First-principles data

amorphous SiO2 with 4.1 OH per nm², reaction [C2H3O2]* + Ru(EtCp)(NC4H4) → EtCp* + [C2H3O2]Ru(NC4H4) (Ru(EtCp)(NC4H4) = (ethylcyclopentadienyl)(pyrrolyl)ruthenium) at a full inhibitor layer of acetic acid (bound by AcOH + OH* → C2H3O2* + H2O; 3.4 per nm²), 1.45 nm² cell, gas at 10 Pa
functional: transition-state theory on rev-vdW-DF2//r2SCAN+rVV10
remark: not checked against measurements; a higher saddle may lie on the way; from a constrained structure, not a true saddle; one patch of a glass that a learned potential made; the slab has a lower form; with estimated vibrations
common logarithm of the forward reaction rate coefficient (per second, from the adsorbed state) at 250 °C: -13.4